Sn8Se5S3 in Cm by rev-vdW-DF2 -> formation enthalpy -0.52 eV per atom